{"compound": "trigonal Cd1 Mg2 O4 Zn1", "space_group": "P3m1", "system": "F_O defect (next to 1 Cd and 3 Zn), substitution level 1/16", "method": "GGA-PBEsol", "substitution energy [eV]": -0.18}
{"compound": "tetragonal Al4 Co2 Ni1 Ru1", "space_group": "P4/mmm", "system": "Mn_Ru defect, substitution level 1/4", "method": "HSE", "remark": "doubtful: the cells may be in different spin or electronic states, so their differences needn't come from the stated change", "substitution energy [eV]": -0.29}
{"compound": "orthorhombic Cu2 Rb1 S4 V1", "space_group": "Ama2", "system": "Cl_S defect (next to 2 Cu and 1 V), substitution level 1/16", "method": "r2SCAN+D3(BJ)", "substitution energy [eV]": 0.21}
{"compound": "rhombohedral Bi1 O6 Sn2 Ta1", "space_group": "R3", "system": "Sb_Sn defect (site 2 of 2), substitution level 1/8", "method": "GGA-PBEsol", "remark": "doubtful: it includes the strain energy of another functional's geometry", "substitution energy [eV]": 2.05}
{"compound": "cubic Ge1 Pt1 Rh1", "space_group": "F4̄3m", "system": "Co_Rh defect, substitution level 1/8", "method": "r2SCAN+rVV10", "substitution energy [eV]": 1.22}
{"compound": "stannite Cu₂CdSnS₄", "system": "Te_Cu defect, substitution level 1/8", "method": "GGA-PBEsol", "remark": "doubtful", "substitution energy [eV]": 2.31}
{"compound": "Ni3Si4", "space_group": "R-3m", "system": "Ge substituting for Si (6-fold site), 1 in 16", "method": "GGA-PBEsol", "substitution energy [eV]": 0.28}
{"compound": "tetragonal P2 Rh5 Y2", "space_group": "P4/mmm", "system": "Se_P defect, substitution level 1/8", "method": "GGA-PBEsol", "substitution energy [eV]": 1.33}
{"compound": "H2 S2 Se1 Th2", "system": "As_Se defect in a sheet, substitution level 1/4", "method": "r2SCAN+D4", "substitution energy [eV]": 2.79}
{"compound": "β-Ca₃N₂", "system": "Zn_Ca defect, substitution level 1/18", "method": "HSE", "remark": "doubtful: it includes the strain energy of another functional's geometry", "substitution energy [eV]": 1.38}
{"compound": "pyrochlore Lu₂Ru₂O₇", "system": "Pb_Ru defect, substitution level 1/8", "method": "HSE", "remark": "doubtful: it includes the strain energy of another functional's geometry", "substitution energy [eV]": 1.39}
{"compound": "tetragonal Al1 Au4 Sn3 Sr2", "space_group": "P4̄m2", "system": "Ba_Sr defect, substitution level 1/6", "method": "optB88-vdW", "substitution energy [eV]": -0.23}
{"compound": "scheelite-type CaMoO₄", "space_group": "I4₁/a", "system": "Na_Ca defect, substitution level 1/8", "method": "LDA", "remark": "doubtful: it includes the strain energy of another functional's geometry", "substitution energy [eV]": 5.64}
{"compound": "h-YInO₃", "system": "Bi_In defect, substitution level 1/6", "method": "HSE", "substitution energy [eV]": 2.14}
{"compound": "cubic B1 Ni6 Sc2", "space_group": "Fm3̄m", "system": "Ga_B defect, substitution level 1/4", "method": "mBEEF", "remark": "doubtful: it includes the strain energy of another functional's geometry", "substitution energy [eV]": 0.93}
{"compound": "tetragonal Hg1 Mg1 Se4 Zn2", "space_group": "I4̄2m", "system": "Ag_Zn defect, substitution level 1/8", "method": "LDA", "remark": "doubtful: it includes the strain energy of another functional's geometry", "substitution energy [eV]": 1.95}
{"compound": "orthorhombic SnS", "space_group": "Pnma", "system": "Be_Sn defect, substitution level 1/16", "method": "TM", "remark": "doubtful: it includes the strain energy of another functional's geometry", "substitution energy [eV]": 0.05}
{"compound": "orthorhombic La2 Pd4 Sc1 Si3", "space_group": "C222", "system": "As_Si defect (5-fold site), substitution level 1/9", "method": "SCAN+rVV10", "remark": "doubtful: it includes the strain energy of another functional's geometry", "substitution energy [eV]": -0.38}
{"compound": "trigonal Al5 As3 In1 Sb3", "space_group": "P3m1", "system": "Ge_Sb defect (site 3 of 3), substitution level 1/9", "method": "r²SCAN", "remark": "doubtful", "substitution energy [eV]": 0.61}
{"compound": "tetragonal Al5 Co1", "space_group": "I4/mcm", "system": "Fe_Co defect, substitution level 1/4", "method": "MS1", "remark": "doubtful: it includes the strain energy of another functional's geometry", "substitution energy [eV]": 0.72}
{"compound": "Bi2Sb2Te3", "space_group": "R-3m", "system": "As substituting for Bi, 1 in 8", "method": "PET-OMAD-S+D3(BJ) (machine-learned potential)", "substitution energy [eV]": 0.18}
{"compound": "orthorhombic O7 Sn2 Sr3", "space_group": "Cmcm", "system": "Cu_Sn defect, substitution level 1/4", "method": "r2SCAN+D3(BJ)", "remark": "doubtful: the cell's symmetry or starting geometry may have kept it from a lower structure", "substitution energy [eV]": 5.59}
{"compound": "hexagonal Co1 Ge1 Mn1", "space_group": "P6₃/mmc", "system": "W_Ge defect, substitution level 1/12", "method": "r²SCAN", "remark": "doubtful: it includes the strain energy of another functional's geometry", "substitution energy [eV]": 2.48}
{"compound": "alpha′-Ag₃In", "system": "Pt_In defect, substitution level 1/8", "method": "r²SCAN", "remark": "doubtful", "substitution energy [eV]": -0.08}
{"compound": "orthorhombic Al3 Ga2 In2 Sb7", "space_group": "Imm2", "system": "Zn_Al defect (site 1 of 2), substitution level 1/6", "method": "HSE", "substitution energy [eV]": 0.79}
{"compound": "orthorhombic N4 Ta2 Ti1 Zr1", "space_group": "Pmm2", "system": "Pb_Ti defect, substitution level 1/4", "method": "r²SCAN", "substitution energy [eV]": 7.27}
{"compound": "hexagonal Al1 Au2 Ca1", "space_group": "P6₃/mmc", "system": "Hf_Ca defect, substitution level 1/8", "method": "GGA-PBEsol", "substitution energy [eV]": 0.61}
{"compound": "trigonal In2 Mg6 Rh1", "space_group": "P31m", "system": "Cd_In defect, substitution level 1/12", "method": "rev-vdW-DF2", "remark": "doubtful: it includes the strain energy of another functional's geometry", "substitution energy [eV]": 0.10}
{"compound": "WMoRuNi", "space_group": "Pmm2", "system": "Ti substituting for Mo, 1 in 8", "method": "GGA-PBEsol", "substitution energy [eV]": -0.70}
{"compound": "trigonal S4 Se6 Sn4 Zr1", "space_group": "P3m1", "system": "P_Se defect (site 4 of 6), substitution level 1/18", "method": "rVV10", "substitution energy [eV]": 1.68}
{"compound": "tetragonal Ag1 La4 Zn3", "space_group": "P4/mmm", "system": "Zr_La defect (next to 4 Ag, 6 La and 4 Zn), substitution level 1/16", "method": "PET-OMat-S (machine-learned potential)", "substitution energy [eV]": 0.74}
{"compound": "orthorhombic Nb2 Ru5 Ta1", "space_group": "Pbam", "system": "Zr_Ta defect, substitution level 1/4", "method": "HSE", "remark": "doubtful: it includes the strain energy of another functional's geometry", "substitution energy [eV]": 0.37}